Simulation summary

Calculations on an N atom (bonded to 1 H at 1.02 Å and 2 Si at 1.70 to 1.73 Å; 0.5 Å from the defect's centre; 0.1 Å into the amorphous Si3N4 from the interface) at an N dangling bond (backed by two Si) with added H (charge +2; 0.1 Å into the amorphous Si3N4 from the interface) in a stack of Si3N4 on Si(001) with r2SCAN ΔSCF on HSE06 geometries (remark: atoms' shifts narrowly missed their lab check; one small model of the interface; includes a wider rearrangement of the stack) yield a ΔBE (N 1s, same atom, with defect minus without) of 0.67 eV.

Calculations on an N atom (in H3N2; bonded to 2 H and N, and to Ga of the surface; donating an H bond to N) of the adsorbed product of the step N2H4 → NHNH2* + H* (N2H4 dissociates at a bond to H) on bare GaN(10-10) surface (coverage 1.01 per nm²) with r2SCAN ΔSCF on r2SCAN+rVV10 geometries (remark: not checked against measurements; the product may have lower forms) yield a N 1s binding energy minus that of N bonded to 2 H and N in gaseous N₂H₄ of -0.27 eV, a ΔBE_initial-state(N 1s) vs. N bonded to 2 H and N in N₂H₄(g) of 2.30 eV and a core-hole screening contribution to the N 1s binding energy shift with respect to N bound to 2 H and another N in gaseous N₂H₄ of -2.57 eV.

Calculations on an N atom (bonded to 2 C and Si, and to Ru of the surface; one of 2 alike) of intact adsorbed SiH2(NMe2)2 on Ru(0001), with a quarter layer of O in hcp hollows (2×2) (coverage 0.99 per nm²) with RPBE ΔSCF on r2SCAN+rVV10 geometries (remark: not checked against measurements; at best metastable, as a reacted form is lower; a bond of the surface opens) yield a core-level N 1s binding-energy shift (relative to N bonded to 2 C and Si in gaseous SiH2(NMe2)2, after adding the adsorbate-free surface's work function) of -0.81 eV.

Calculations on an N atom (in C12H31MoN4; bonded to 2 C and Mo; accepting an H bond from O) of reacted Mo(NtBu)2(NMe2)2 (turned into C12H31MoN4 (with H from the slab, on O)) on amorphous Al₂O₃ surface with OH at an areal density of 7.2 nm⁻² (coverage 0.45 per nm²) with r2SCAN ΔSCF on r2SCAN+rVV10 geometries (remark: not checked against measurements; one small patch, and a learned potential made the glass; the surface is metastable, as it has a lower form; other products may be lower) yield a shift in N 1s binding energy relative to N bonded to 2 C and Mo in the gas-phase Mo(NtBu)2(NMe2)2 molecule of 0.31 eV, an initial-state part of the N 1s shift (relative to N bonded to 2 C and Mo in gaseous Mo(NtBu)2(NMe2)2) of 1.00 eV and a final-state (screening) part of the N 1s shift (relative to N bonded to 2 C and Mo in gaseous Mo(NtBu)2(NMe2)2) of -0.69 eV.

With r2SCAN ΔSCF on r2SCAN+rVV10 geometries, we obtain for an N atom (in NH2; bonded to 2 H, and to 2 In of the surface) of the adsorbed product of the step OH* + NH3 → NH2* + H2O on In₂O₃(111) (bixbyite, hydroxylated, bridging OH: 3.4 nm⁻²) (coverage 0.56 per nm²) (remark: not checked against measurements; the product may have lower forms) a XPS chemical shift of N 1s vs. N bonded to 3 H in NH₃(g) of -3.20 eV, a N 1s BE shift, initial-state part (reference: N bonded to 3 H in gas-phase NH₃) of -0.09 eV and a final-state relaxation contribution to the N 1s chemical shift from nitrogen bonded to 3 hydrogen atoms in the free NH₃ molecule of -3.11 eV.

Calculations on an N atom (in NH4, which has no bond to the surface; bonded to 4 H; donating 3 H bonds to O) of reacted NH3 (turned into NH4 (with H from the slab, with no bond to the surface)) on AlN(0001) surface with 3/4 of the topmost Al atoms terminated by OH and the remaining 1/4 by H₂O (coverage 1.00 per nm²) with HSE06 ΔSCF on r2SCAN+rVV10 geometries (remark: not checked against measurements; the slab has an unscreened polarization field; the surface is metastable, as it has a lower form; other products may be lower) yield a XPS chemical shift of N 1s vs. N bonded to 3 H in NH₃(g) of 0.59 eV.

With PBEsol ΔSCF on r2SCAN+rVV10 geometries, we obtain for an N atom (bonded to 2 C and Si, and to Cu of the surface) of intact adsorbed SiMe3(NMe2) on clean Cu(100) surface (coverage 0.99 per nm²) (remark: not checked against measurements; the hole is probably overscreened in this small cell) a core-level N 1s binding-energy shift (relative to N bonded to 2 C and Si in gaseous SiMe3(NMe2), after adding the adsorbate-free surface's work function) of 0.10 eV.

Calculations on an N atom (bonded to 2 C and Hf; one of 4 alike) of intact adsorbed Hf(NEt2)4 on hydroxylated monoclinic HfO₂(-111) surface (2.3 terminal OH/nm², 2.3 bridging OH/nm²) (coverage 0.57 per nm²) with HSE06 ΔSCF on r2SCAN+rVV10 geometries (remark: not checked against measurements; at best metastable, as a reacted form is lower) yield a N 1s CLS referenced to N bonded to 2 C and Hf in free Hf(NEt2)4 molecule of -0.65 eV.

Calculations on an N atom (in H3N2; bonded to 2 H and N, and to Ta of the surface) of the adsorbed product of the step N2H4 → NHNH2* + H* (N2H4 dissociates at a bond to H) on clean Ta(110) surface (coverage 0.81 per nm²) with PBEsol ΔSCF on r2SCAN+rVV10 geometries (remark: not checked against measurements; the product may have lower forms) yield a work-function-corrected N 1s BE shift (adsorbate-free surface Φ added) relative to N bonded to 2 H and N in gas-phase N₂H₄ of -0.62 eV.

With HSE06 ΔSCF on r2SCAN+rVV10 geometries, we obtain for an N atom (in C11H24N3Zr; bonded to 2 C and Zr; N-C 1.45 Å, N-Zr 2.11 Å) of reacted ZrCp(NMe2)3 (turned into C11H24N3Zr (with H from the slab, on O)) on β-Si₃N₄(0001) surface with 6.0 OH and 6.0 NH groups per nm² (coverage 0.67 per nm²) (remark: not checked against measurements; the surface is metastable, as it has a lower form; other products may be lower) a ΔE_B N 1s relative to ZrCp(NMe2)3 in the gas phase, N with 2 C and Zr neighbours, averaged over 3 atoms of -0.20 eV.

Calculations on an N atom (bonded to 1 Si at 1.78 Å, 1 Al at 1.92 Å and 2 Ga at 1.99 to 2.07 Å; 0.0 Å from the defect's centre; 0.6 Å into the Al0.25Ga0.75N from the interface at the N face (000-1) of Al0.25Ga0.75N) at an N dangling bond (backed by two Ga and one Al) (charge +1; 0.6 Å into the Al0.25Ga0.75N from the interface at the N face (000-1) of Al0.25Ga0.75N) in a stack of Si3N4 on the polar faces of Al0.25Ga0.75N with HSE06 ΔSCF (remark: atoms' shifts narrowly missed their lab check; one small model of the interface; the defect has rebonded away from its first site) yield a N 1s XPS peak shift towards higher binding energy from the mean peak position inside defect-free Al₀.₂₅Ga₀.₇₅N of 1.06 eV.

With HSE06 ΔSCF on r2SCAN geometries, we obtain for a vacancy of B next to interstitial H in h-BN (P63/mmc) (at the measured lattice, charge -2, atom: N with 1 H at 1.06 Å and 2 B at 1.40 to 1.41 Å, 1.1 Å from the defect) (remark: such values missed their lab check) a N 1s binding energy shift with respect to the pristine bulk of -2.65 eV.

With PBEsol ΔSCF on r2SCAN+rVV10 geometries, we obtain for an N atom (in C8H20HfN2; bonded to 2 C and Hf; one of 2 alike) of the adsorbed product of the step O-Hf(NEt2)3* + H → O-Hf(NEt2)2* + HNEt2 (earlier: Hf(NEt2)4 binds at O-H and loses NEt2 as HNEt2) on OH-terminated α-cristobalite SiO₂(101) bearing 4.9 single Si–OH groups per square nanometer (coverage 0.61 per nm²) (remark: not checked against measurements; the product may have lower forms) a N 1s CLS referenced to N bonded to 2 C and Hf in free Hf(NEt2)4 molecule of 0.06 eV.

With HSE06 ΔSCF on r2SCAN+rVV10 geometries, we obtain for an N atom (bonded to 2 C and Si, and to Zn of the surface) of intact adsorbed SiMe3(NMe2) on hydroxylated wurtzite ZnO(0001), with 5.6 bridging OH per nm² (coverage 0.92 per nm²) (remark: not checked against measurements; the slab has an unscreened polarization field; a bond of the surface opens) a XPS chemical shift of N 1s with respect to N bonded to 2 C and one Si in gaseous (dimethylamino)trimethylsilane of -0.67 eV.

With PBEsol ΔSCF on r2SCAN+rVV10 geometries, we obtain for an N atom (bonded to N and C, and to Ge of the surface) of intact adsorbed benzotriazole on clean Ge(100)-p(2×2) with buckled dimers (coverage 0.78 per nm²) (remark: not checked against measurements; less sure, as electrons probably drifted into a level that the hole pulls down) a core-level N 1s binding-energy shift (relative to N bonded to N and C in gaseous benzotriazole) of 0.45 eV.